{"formula": "an O vacancy with 2 N in place of 2 O beside it near the interface of amorphous SiO2 on amorphous InGaZnO4 (model 2)", "case": "0.5 Å into the amorphous InGaZnO4 from interface 2", "xc": "HSE06 hybrid DFT", "remark": "one site in one model; this method missed its lab check", "isotropic 14N hyperfine parameter at the most spin-polarized atom in charge state +1 [MHz]": 30.6}
{"formula": "V_O–N complex near the a-Al2O3/a-InGa3Zn2O8 interface", "case": "0.8 Å from interface 2 on the amorphous InGa3Zn2O8 side", "xc": "HSE06 hybrid DFT", "remark": "one site in one model; this method missed its lab check", "isotropic 14N hyperfine parameter at the most spin-polarized atom in charge state +2 [MHz]": 37.6}
{"formula": "an O vacancy with added N near the interface of amorphous HfO2 on amorphous In2O3", "case": "0.0 Å into the amorphous HfO2 from interface 1", "xc": "HSE06 hybrid DFT", "remark": "one site in one model; this method missed its lab check", "isotropic 14N hyperfine parameter at the most spin-polarized atom in charge state +2 [MHz]": 24.0}
{"formula": "V_O–N complex near the a-Al2O3/a-InGaZnO4 interface", "case": "0.2 Å from interface 1 on the amorphous InGaZnO4 side", "xc": "HSE06 hybrid DFT", "remark": "one site in one model; this method missed its lab check", "isotropic 14N hyperfine parameter at the most spin-polarized atom in charge state +3 [MHz]": 19.5}
{"formula": "an O vacancy with added N near the interface of SiO2 on Si3N4", "case": "0.2 Å into the amorphous Si3N4 from interface 1", "xc": "HSE06 hybrid DFT", "remark": "one site in one model; this method missed its lab check", "isotropic 14N hyperfine parameter at the most spin-polarized atom in charge state 0 [MHz]": 24.4}
{"formula": "O vacancy with added N near the interface of SiO2 on Si0.5Ge0.5(001) strained to Si", "case": "0.3 Å from interface 1 on the Si0.5Ge0.5 side", "xc": "HSE06 hybrid DFT", "remark": "one site in one model; this method missed its lab check", "isotropic 14N hyperfine parameter at the most spin-polarized atom in charge state 0 [MHz]": 8.7}
{"formula": "O vacancy plus added NH near the interface between amorphous Al2O3 and the amorphous InGaZn4O7 beneath it", "case": "0.1 Å from interface 1 on the amorphous Al2O3 side", "xc": "HSE06 hybrid DFT", "remark": "one site in one model; the passivant doesn't stay bonded at the defect; this method missed its lab check", "isotropic 14N hyperfine parameter at the most spin-polarized atom in charge state +1 [MHz]": 21.9}